{"compound": "a-SiCN:H (39 at.% H, Si36N22C28H54)", "system": "reaction Si-H + H2S → Si-SH + H2 of one molecule with one Si-H bond, at one 1.49 Å bond picked as typical, with the attacked Si bonded to H at 1.49, N at 1.74, N at 1.75 and C at 1.88 Å, and the leaving H to 1 Si", "method": "r²SCAN on r²SCAN+rVV10 geometries", "remark": "not checked against measurements; the glass is a bond-switching model", "energy of the pre-reaction complex relative to the gas-phase molecule and the bare glass [eV]": 0.09}
{"compound": "5-layer stack of WSe2 in AbA CaC AcA CaC AcA stacking", "system": "sites lettered from the bottom, anions in capitals", "method": "HSE06 on r²SCAN+rVV10 geometries", "remark": "not checked against measurements", "conduction band minimum at 0.53 of the way along Γ–K relative to the top vacuum level [eV]": -3.630, "layer-projected weight of the conduction band minimum (CBM) on layer 1 from the bottom [%]": 5, "layer-projected weight of the conduction band minimum (CBM) on layer 2 from the bottom [%]": 21, "layer-projected weight of the conduction band minimum (CBM) on layer 3 from the bottom [%]": 35, "layer-projected weight of the conduction band minimum (CBM) on layer 4 from the bottom [%]": 29, "layer-projected weight of the conduction band minimum (CBM) on layer 5 from the bottom [%]": 10}
{"compound": "In-Ga-Zn oxide (amorphous, 1:3:2 metal atomic ratio)", "system": "In atom (neighbours O at 2.06, 2.09, 2.16, 2.22 and 2.28 Å; nearest metal Zn at 3.01 Å; 4.7 Å from the defect) at an O vacancy (charge +1; the missing O was bonded to 2 Ga and 1 Zn; nearest metals Ga at 1.9 Å, Zn at 2.0 Å, Ga at 2.2 Å, Ga at 3.7 Å and Zn at 3.9 Å)", "method": "HSE06 on r²SCAN geometries", "remark": "not checked against measurements; a learned potential made the glass; this method's Ga and In couplings were 30 to 70% too small in two measured radicals; the isotropic part lacks core polarization; this form is never the stable one in HSE06", "isotropic part of the ¹¹⁵In hyperfine tensor [MHz]": 35.4, "principal value of A(¹¹⁵In) with the smallest magnitude [MHz]": 33.2, "principal ¹¹⁵In hyperfine coupling constant of intermediate magnitude [MHz]": 33.7, "¹¹⁵In hyperfine interaction along the principal axis of strongest coupling [MHz]": 39.3}
{"compound": "wurtzite GaN with Sr on 8.33% of the cation sites and Ti on 8.33% of the cation sites", "system": "stress-free, one quasi-random Ga40Sr4Ti4N48 cell", "method": "r²SCAN+rVV10", "remark": "this method missed its lab check", "ε_∞,⊥": 5.91, "high-frequency relative permittivity ε_∞ along c": 6.16}